DFT results

- Pd<sub>2</sub>BaSi<sub>2</sub> (I4/mmm, tetragonal): r2SCAN share of sunlight that a flat surface absorbs 40 %, plasmonic quality −ε1/ε2 at 800 nm 0.20, reflectance at 800 nm 59 %, transmittance of daylight through a film 10 nm thick 43 %, contrast of the reflectance between polarisations at 800 nm 2 points, ratio of the second-greatest to the greatest of the three principal plasma energies 1